Calculated properties

nickel monoboride (NiB) (No. 63), (111) face, spin-restricted / DFT (r2SCAN) / surface energy: 1.7 J/m2
Fe13Si2 (No. 2), (101) face / DFT (r2SCAN) / surface energy: 2.4 J/m2
Er2Y2Fe2NiCuC4 (No. 115), (102) face / DFT (r2SCAN) (remark: perhaps lowered by a distortion) / surface energy: 2.0 J/m2
Ca10Cr6BO26 (No. 2), (01-1) face / DFT (r2SCAN) (remark: perhaps lowered by a distortion) / surface energy: 0.6 J/m2
Cu2AuAsS4 (No. 121), (103) face / r2SCAN+rVV10 (remark: perhaps lowered by a distortion) / surface energy: 0.5 J/m2
TiCrGe (No. 189), (10-11) face / DFT (r2SCAN) / surface energy: 2.0 J/m2
Cs4InSn2Bi (C2/c), (11-2) surface / DFT (r2SCAN) (remark: may be polar) / surface energy: 0.2 J/m2
Mn4Cu2Au2N (No. 139), (101) face / DFT (r2SCAN) / surface energy: 1.4 J/m2